* hafnium zirconate (Cmmm), copper interstitial: HSE (remark: this charge state isn't settled) distance from the Cu atom to its nearest neighbour, O (charge +3) 1.79 Å, distance from the Cu atom to its nearest neighbour, O (charge +2) 1.85 Å, distance from the Cu atom to its nearest neighbour, O (charge +1) 1.99 Å, distance from the Cu atom to its nearest neighbour, O (charge 0) 1.99 Å
* isolated neutral Al–Te atom pair, classical trajectories on the repulsive branch of the lowest potential curve found, Te impinging on stationary Al, laboratory impact energy: scalar-relativistic r2SCAN (remark: not checked against measurements) nuclear stopping cross section (at 573 eV) 660 eV Å², nuclear stopping cross section (at 1719 eV) 1170 eV Å², nuclear stopping cross section (at 5729 eV) 2000 eV Å², nuclear stopping cross section (at 17187 eV) 2830 eV Å²